First-principles data

Co3Ni (Pm-3m), at 8 GPa; DFT-PBEsol; volume 10 Å3/atom